Computed values

CdZn6O7 (space group R3m) was studied in PBEsol, where its lowest optical-branch frequency at the BZ center (negative for an imaginary mode) equals 30.20 1/cm. Within r2SCAN, K2TeBr4I2 (space group I4/m) is found to have a lowest optical-branch frequency at the BZ center (negative for an imaginary mode) of 18.41 1/cm, a ⟨ε_∞⟩ of 4.103, a mean long-wavelength refractive index of 2.026 and an optical birefringence (extraordinary minus ordinary) of 0.178. rock-salt chromium monocarbide (+1.6% isotropic strain within the (110) plane) was studied in SOGGA, where its lowest optical-branch frequency at the BZ center (negative for an imaginary mode) equals 457.5 1/cm. Within PBEsol, D019 Ti3In is found to have a lowest optical-branch frequency at the BZ center (negative for an imaginary mode) of 84.30 1/cm. ordered HgSe0.6Te0.4 (space group R3m) (in the unit cell of Cd5Se3Te2) was studied in r2SCAN, where its lowest optical-branch frequency at the BZ center (negative for an imaginary mode) equals 13.47 1/cm. TiNbC (space group I41md) was studied in SevenNet-l3i5 (machine-learned potential), where its lowest optical-branch frequency at the BZ center (negative for an imaginary mode) equals 149.8 1/cm. InGaPSb (space group Pmn21) was studied in r2SCAN (remark: metallic, and in good metals electrons carry most of the heat; the lattice part leaves out scattering by electrons, so may be too high), where its lowest optical-branch frequency at the BZ center (negative for an imaginary mode) equals 35.52 1/cm, its directionally averaged lattice thermal conductivity κ_L at 300 K equals 11.86 W/(m K) and its mean phonon thermal conductivity κ_ph at 300 K, excluding phonon-isotope scattering equals 11.96 W/(m K). Zr2TiCu (space group P4/mmm) was studied in HSE06, where its lowest optical-branch frequency at the BZ center (negative for an imaginary mode) equals 120.9 1/cm. Within r2SCAN, KAs4O6I (space group P6/mmm) is found to have a lowest optical-branch frequency at the BZ center (negative for an imaginary mode) of 42.39 1/cm, a directionally averaged lattice thermal conductivity κ_L at 300 K of 3.433 W/(m K), a κ_L (⊥ c, 300 K) of 4.942 W/(m K), a κ_ph ∥ c at 300 K of 0.417 W/(m K) and a mean phonon thermal conductivity κ_ph at 300 K, excluding phonon-isotope scattering of 3.436 W/(m K). BeAg2SiS4 (space group I-4) was studied in r2SCAN, where its lowest optical-branch frequency at the BZ center (negative for an imaginary mode) equals 39.13 1/cm, its directionally averaged lattice thermal conductivity κ_L at 300 K equals 1.497 W/(m K), its κ_L (⊥ c, 300 K) equals 1.587 W/(m K), its κ_ph ∥ c at 300 K equals 1.317 W/(m K) and its mean phonon thermal conductivity κ_ph at 300 K, excluding phonon-isotope scattering equals 1.503 W/(m K). Within r2SCAN+D3(BJ), LiAuCl2 (space group I-42d) is found to have a lowest optical-branch frequency at the BZ center (negative for an imaginary mode) of -78.61 1/cm, a ⟨ε_∞⟩ of 3.606 and a mean long-wavelength refractive index of 1.899. Within SG4, InAlS2 (space group C2/c) (on the lattice of InAlSe2) is found to have a lowest optical-branch frequency at the BZ center (negative for an imaginary mode) of 21.41 1/cm.